Simulation summary

Calculations on the point defect V_O^0 (next to 1 P) in stillwellite-type PbBPO5 (relative to the pure elements, supercell of 24 atoms) with r²SCAN yield a defect formation energy of 4.29 eV. Calculations on Be2MgZn5S8 (space group Amm2) with HSE yield an energy of formation of -1.06 eV/atom. Calculations on orthorhombic MoPd7Rh (space group Fmm2) with MACE-MPA-0 (machine-learned potential) yield a shear modulus (Hill average) of 70.67 GPa, a Young's modulus (Hill average) of 187.4 GPa, a highest zone-centre vibration of the computed cell of 202.8 cm⁻¹, an energy of mixing from MoPd8 and MoRh8 in the I4/mmm structure of 12.57 meV/atom, a Poisson's ratio (Hill average) of 0.326 and a longitudinal speed of sound in a polycrystal of 4.896 km/s. With GGA-PBEsol, we obtain for tetragonal Ta4WCr (space group P4/mmm) a volume of 16.2 Å³/atom. With PET-MAD-S 1.6 (machine-learned potential), we obtain for ZrRuAl (space group Cmcm) a volume of 17.2 Å³/atom. Calculations on a (110)-oriented surface of orthorhombic SbPS4 (space group C222_1) (slab thickness = 10.9 Å) with HSE (remark: doubtful: the cells may differ in a second way, such as a distortion that only some of them made, so their differences needn't come from the stated change) yield a theoretical smallest direct gap of 2.992 eV. Calculations on the point defect Ga_Pb (next to 4 Se and 2 Te) in orthorhombic Pb3SnSe3Te (space group Amm2) (1-in-12 replacement) with r2SCAN+SOC (remark: doubtful: it includes the strain energy of another functional's geometry) yield a substitution energy of 0.82 eV. With r²SCAN, we obtain for the point defect Fe_Hf in hexagonal Hf2S (space group P6_3/mmc) (1-in-16 replacement) a lattice constant a of 3.363 Å, a lattice constant c of 11.72 Å, a mean distance from the doped site to its 3 nearest neighbours of 2.689 Å and a change in volume per atom of -1.266 %. Calculations on rhombohedral Pd3Au3Ag3In4Sn2 (space group R3) with HSE yield an energy of formation of -0.28 eV/atom. With r²SCAN, we obtain for S substituting for P (site 2 of 2) in In3Al4P2As5 (space group P1) (1 in 4) a theoretical widest gap near the Fermi level of 1.417 eV and a theoretical gap between filled and empty levels of 0.000 eV. Calculations on a (101)-oriented surface of tetragonal Mg2Pt (space group I4/mcm) (slab thickness = 18.9 Å) with LDA (remark: doubtful) yield a density of states within about 0.2 eV of the Fermi level of 0.338 states/eV per atom. Calculations on a (110)-oriented surface of tetragonal CoPd2Al3 (space group P4/mmm) (slab thickness = 4.1 Å) with r²SCAN yield a density of states within about 0.2 eV of the Fermi level of 0.331 states/eV per atom, a spin polarisation near the Fermi level of 4.82 % and a largest spin moment on one atom of 1.419 μB. With N12-SX, we obtain for a (11-20)-oriented surface of rhombohedral SrLaAsS (space group R3m) (slab thickness = 4.3 Å) an electron affinity of 1.78 eV. Calculations on a slab model of the (110) surface of EuIn4 (thickness ~9 Å, Tl replacing the outermost In atoms) with GGA-PBEsol yield a mean distance to the nearest neighbour of 3.018 Å, a height between the outermost atoms of 8.670 Å and a distance from a replaced site to the nearest atom of the rest of the film of 3.053 Å. Calculations on monoclinic CaMg2Cu2 (space group C2/m) with GGA-PBEsol yield a density of states within about 0.4 eV of the Fermi level of 0.454 states/eV per atom. With HSE, we obtain for a neutral Ni vacancy in Sc2NiGa (space group P4/mmm) (32-atom cell, from the pure elements) (remark: doubtful: it includes the strain energy of another functional's geometry) a defect formation energy of 1.27 eV.